| Crystal | System | Functional | Remark | Result |
|---|---|---|---|---|
| (101) surface of α-cristobalite SiO2 with 4.9 Q³ silanols/nm² | band of the torsion of OH bonded to Si (the lower in wavenumber of 2 such; one mode per cell) at the reacting site after the step O-H* + SiMe3(NEt2) → O-SiMe2(NEt2)* + CH4, 1.6 nm² supercell | DFT-PBEsol | such values missed their lab check in r2SCAN+rVV10; the product may have lower forms; less sure, as it couples to atoms that were held | harmonic wavenumber 710 cm-1 |
| β-phase Si3N4 (0001) surface with areal densities of 6.0 NH2/nm² and 6.0 NH/nm² | band of the symmetric C-H stretch of CH3 bonded to C (6 modes per cell) at the reacting site after the step N-H* + Mo(NtBu)2(NMe2)2 → N-Mo(NtBu)2(NMe2)* + HNMe2, 1.5 nm² supercell | rev-vdW-DF2 | such values missed their lab check in r2SCAN+rVV10; the product may have lower forms | harmonic wavenumber (intensity-weighted mean) 2936 cm-1 |
| amorphous HfO2 surface with 6.7 OH groups per nm² | band of the O-H stretch of OH bonded to two Hf (one mode per cell) at the reacting site after the step O-H* + MoO2Cl2 → O-MoO2Cl* + HCl, 1.2 nm² supercell | r2SCAN+rVV10 | such values missed their lab check in r2SCAN+rVV10; one small patch, and a learned potential made the glass; the product may have lower forms | harmonic wavenumber 3805 cm-1; anharmonic wavenumber (Morse estimate) 3618 cm-1; harmonic wavenumber with D in place of H 2770 cm-1 |